We ran PBEsol on HSE06 geometries on P on N's site next to interstitial N in wurtzite GaN (P63mc) (charge 0, spin 1/2, about Cs symmetry, nucleus: Ga with 3 N at 1.92 to 1.97 Å and 1 P at 2.18 Å, 2.18 Å from the atom with the most spin) and found that its ⁶⁹Ga nuclear quadrupole coupling eQV_zz/h is 16.7 MHz and its Voronoi spin population of the atom is 0.017 electrons.